When Rb<sub>2</sub>BrI (space group No. 123) (at the lattice parameters of Cs<sub>2</sub>BrI) is calculated with DFT (PBEsol), the mean nearest-neighbour distance is 3.725 Å and the average nearest-neighbor distance at the 6-coordinate Rb site is 3.726 Å.
When Te (tellurium) (space group No. 221) is calculated with DFT (PBEsol) (remark: doubtful: it includes the strain energy of another functional's geometry), the ΔE (vs. P3121 phase) is 20.33 meV/atom.
We ran DFT (PBEsol) on SrMg<sub>2</sub>Al (space group No. 123) and found that its ΔH<sub>f</sub> is 0.03 eV per atom.
We ran PBE+D3(BJ) on In<sub>2</sub>PAs (space group No. 115) and found that its C<sub>44</sub> is 37.35 GPa, its isotropic Poisson ratio (VRH) is 0.296, its Vickers hardness H<sub>V</sub> from an empirical formula is 4.228 GPa, its speed of sound (longitudinal, polycrystalline) is 4.330 km s⁻¹, its aggregate shear-wave velocity V<sub>S</sub> is 2.329 km s⁻¹ and its Debye temperature (elastic) is 258.1 K.